Crystal  Symmetry  Case  Theory  Remark  Result
FeCo2Ir2ZnGa2  P4mm  1 + 1 superlattice  vdW-DF2  -  density of states within about 0.4 eV of the Fermi energy 0.453 states/eV per atom; spin polarization around the Fermi energy -6.51 %; largest atomic spin magnetic moment 2.706 μB
TaNbS₄  No. 156  2/2 superlattice  r2SCAN+D3(BJ)  -  density of states within about 0.4 eV of the Fermi energy 0.540 states/eV per atom
BaPbTi2S6  P4/mmm  1 + 1 superlattice  TM  -  density of states within about 0.4 eV of the Fermi energy 0.255 states/eV per atom
A15 Ta₃Au  -  -  LDA  -  density of states within about 0.4 eV of the Fermi energy 1.123 states/eV per atom
Zr₆CN  No. 149  -  MS-B86bl  -  density of states within about 0.4 eV of the Fermi energy 0.817 states/eV per atom
Ta2S  P4/nmm  -  r2SCAN+D3(BJ)  -  density of states within about 0.4 eV of the Fermi energy 0.467 states/eV per atom
BaPdAgBiSb  No. 129  1/1 superlattice  r2SCAN  -  density of states within about 0.4 eV of the Fermi energy 0.370 states/eV per atom
HfRuGe  No. 187  -  r2SCAN+SOC  -  density of states within about 0.4 eV of the Fermi energy 0.597 states/eV per atom
CoIr₂PdSi₄  No. 6  -  v2-sregTM  -  density of states within about 0.4 eV of the Fermi energy 0.275 states/eV per atom
Mo₂SiGe₃  No. 38  -  LDA  -  density of states within about 0.4 eV of the Fermi energy 0.226 states/eV per atom
BaSrMgZnN  No. 47  3/3 superlattice  EV93  -  density of states within about 0.4 eV of the Fermi energy 0.676 states/eV per atom
tetragonal VIr  -  -  HSE06  -  density of states within about 0.4 eV of the Fermi energy 0.755 states/eV per atom
Pd₂Pb₂SeS  No. 7  2/2 superlattice  r2SCAN  -  density of states within about 0.4 eV of the Fermi energy 0.285 states/eV per atom
1T-chromium ditelluride  -  -  SCAN+rVV10  -  density of states within about 0.4 eV of the Fermi energy 0.429 states/eV per atom; spin polarization around the Fermi energy 31.67 %; largest atomic spin magnetic moment 3.122 μB
Sr₂Ag₂PBi  No. 156  -  HSE06  -  density of states within about 0.4 eV of the Fermi energy 0.031 states/eV per atom
LaYIr2Zn  Pmmm  1 + 1 superlattice  TASK  -  density of states within about 0.4 eV of the Fermi energy 0.498 states/eV per atom
Co₂Cu  No. 139  -  PBEsol  -  density of states within about 0.4 eV of the Fermi energy 1.012 states/eV per atom; spin polarization around the Fermi energy -55.70 %; largest atomic spin magnetic moment 1.500 μB; magnetocrystalline anisotropy energy (MAE, easy axis positive) -0.051 meV per atom; magnetocrystalline anisotropy energy density (positive for an easy axis) -0.764 MJ/m³; orbital magnetic moment μ_L of the most magnetic species 0.061 μB
Sc2Os3Co  R-3m  -  optB88-vdW  -  density of states within about 0.4 eV of the Fermi energy 0.958 states/eV per atom; spin polarization around the Fermi energy -15.56 %; largest atomic spin magnetic moment 0.505 μB
Co₄Rh  No. 87  -  MS-B86bl  -  density of states within about 0.4 eV of the Fermi energy 0.810 states/eV per atom; spin polarization around the Fermi energy -53.89 %; largest atomic spin magnetic moment 1.909 μB
ScTe  P63/mmc  -  PBEsol  -  density of states within about 0.4 eV of the Fermi energy 0.623 states/eV per atom
ZrTi₂NiSi₄  No. 6  -  r2SCAN  -  density of states within about 0.4 eV of the Fermi energy 0.546 states/eV per atom
RhPt₂AlGa  No. 65  2/2 superlattice  r2SCAN  doubtful: the k-mesh, or the interpolation on it, may be too coarse  density of states within about 0.4 eV of the Fermi energy 0.266 states/eV per atom
CaCoRuSiGe  No. 99  1/1 superlattice  HSE06  -  density of states within about 0.4 eV of the Fermi energy 0.360 states/eV per atom
Cu₁₀AlIn  No. 189  1/1 superlattice  r2SCAN+rVV10  -  density of states within about 0.4 eV of the Fermi energy 0.270 states/eV per atom
Sr₂Zn₂In₄SnPb  No. 99  1/1 superlattice  HSE06  doubtful: the k-mesh, or the interpolation on it, may be too coarse  density of states within about 0.4 eV of the Fermi energy 0.249 states/eV per atom
V2IrRh  Cmmm  2 + 2 superlattice  HSE06  -  density of states within about 0.4 eV of the Fermi energy 0.243 states/eV per atom
Hf₂AuAl  No. 139  -  LDA  -  density of states within about 0.4 eV of the Fermi energy 0.821 states/eV per atom
Nb4Se3S3  P-1  2 + 2 superlattice  GFN1-xTB (tight binding)  doubtful: the cells may differ in a second way, such as a distortion that only some of them made, so their differences needn't come from the stated change  density of states within about 0.4 eV of the Fermi energy 1.030 states/eV per atom
Ta₆RhSb  No. 200  1/1 superlattice  rev-vdW-DF2  -  density of states within about 0.4 eV of the Fermi energy 1.063 states/eV per atom
TaNb₂In  No. 13  2/2 superlattice  HSE06  -  density of states within about 0.4 eV of the Fermi energy 0.573 states/eV per atom
MgZnSi  No. 131  1/1 superlattice  LDA (VWN)  -  density of states within about 0.4 eV of the Fermi energy 0.200 states/eV per atom
Cu2SiGeAs2Te2  R3m  2 + 2 superlattice  r2SCAN  -  density of states within about 0.4 eV of the Fermi energy 0.264 states/eV per atom